Simulation summary

With transition-state theory on HSE06-D3(BJ)//r2SCAN+rVV10, we obtain for the reaction O-Co(C5H5)* + MeOH → O-Co(OMe)* + CpH (co-reactant's ligand exchange; following O-H* + CoCp2 → O-Co(C5H5)* + CpH; the grafted Co is bonded to one O and one OH of the surface) on low-cristobalite SiO2(101) with 4.9 single silanol groups per square nanometre (1.63 nm² surface cell) (remark: r2SCAN+rVV10 missed its lab check on barriers; a spin crossing wasn't calculated; the products lie above the transition state; the reference surface isn't in its lowest form; the reference surface relaxed to a lower form) a log10 r (r in s⁻¹ per free site), from the gas phase at 1 Torr and 100 °C of -0.3, a log10 r (r in s⁻¹ per free site), from the gas phase at 1 Torr and 200 °C of -0.2, a log10 r (r in s⁻¹ per free site), from the gas phase at 1 Torr and 300 °C of 0.0 and a log10 r (r in s⁻¹ per free site), from the gas phase at 1 Torr and 400 °C of 0.1. With HSE06, we obtain for the (V_O–Ga_Ti) defect complex in rutile (TiO2) (charge 0, spin 1/2, about C1 symmetry, nucleus: Ti with 6 O at 2.00 to 2.02 Å, with the most spin) (remark: the defect's images may have set the spin's place) a ∫(ρ↑ − ρ↓) dV over the atom's Voronoi cell of 0.675 electrons, a s-orbital spin population in the atom's PAW sphere of 0.006 electrons, a spin-up minus spin-down p occupation in the atom's PAW sphere of 0.006 electrons and a d contribution to the site's PAW-sphere spin magnetisation of 0.659 electrons. Calculations on a surface Ta atom (bonded to 5 N, and to F of the adsorbate; 0.6 Å below the adsorbate-free surface's top heavy atom; one of 3 alike) beside intact adsorbed WF6 on TaN(100) (cubic, clean, distorted) (surface concentration Γ = 0.65 nm⁻²) with r2SCAN ΔSCF on r2SCAN+rVV10 geometries (remark: its lab check passed, but had no case like this; the thin slab distorts; the surface is metastable, as it has a lower form; a lower magnetic state wasn't used; the slab is probably too thin, so it may be 0.4 eV off; its calibration, in a metal, may not carry over; a bond of the surface opens) yield a Ta 4f7/2 core-level binding energy (CLBE, Fermi-level reference, aligned to one measured peak) of 24.13 eV. Calculations on an O atom (bonded to 2 Zr at 1.94 to 1.96 Å with an angle of 164°; 2.5 Å from the defect's centre; 3.3 Å into the amorphous ZrO2 from the interface) at an O vacancy (charge +1; spin moment 1 μB; 5.7 Å into the amorphous ZrO2 from the interface) in a stack of amorphous ZrO2/amorphous Al2O3 heterostructure with r2SCAN ΔSCF on HSE06 geometries (remark: atoms' shifts narrowly missed their lab check; one small model of the interface; the mean of any spin-split line) yield an O 1s binding energy shift relative to the average inside the defect-free amorphous ZrO2 of 0.07 eV. Calculations on a freestanding HfO2 membrane with (101) faces and 8 cation layers, derived from the polar oIII polymorph (Pca2_1) (polar axis along c, 1 HF adsorbed on each surface per 36 Å² cell) with r2SCAN+rVV10 (remark: not checked against measurements; the bare film is only metastable; it may have no barrier to the lower form; sensitive to the arrangement of H; only metastable) yield an ionization energy shift with respect to the bare film (referenced to the bulk band edge, average of both faces) of 1.13 eV. With r2SCAN on r2SCAN+rVV10 geometries, we obtain for the reaction Si-Si + HCl → Si-Cl + H-Si of one molecule with one Si-Si bond in SiOₓ (amorphous, x = 1.75, cell formula Si40O70) (a single Si–Si bond, 2.3 Å, chosen for a low product, whose attacked Si has 3 O and 1 Si nearest neighbours and whose leaving Si has 3 O and 1 Si at angles of 110°, 110° and 111° to it) (remark: barely checked against measurements; the glass is a bond-switching model; other bonds change too; probably about 0.2 eV too low, to judge by coupled cluster on molecules; the highest of 2 saddles) an energy of the transition state with respect to the separated reactants (free molecule and glass) of 2.14 eV and a reaction barrier measured from the molecule's most stable state beside the bond of 2.34 eV. Calculations on the (Si_Ge–F_O) defect complex in quartz-type GeO2 (charge +1, C1 symmetry, local vibrational mode: the 3rd highest of 9) with r2SCAN (remark: its lab check passed, but had no case like this; may lie within the host's longitudinal optical band) yield a harmonic vibrational frequency shift on substituting ³⁰Si for the defect's ²⁸Si of -3.8 cm-1. With r2SCAN, we obtain for F added to a regular Ge-Ge bond near the nitridated GeO2/Ge(001) interface (depth in Ge = 1.1 Å, relative to interface 2) (remark: one site in one model; its rebonding leaves an atom further out short of a bond; not checked against measurements) a detachment energy of fluorine as a free atom, with the charge state staying at +1 of 4.88 eV.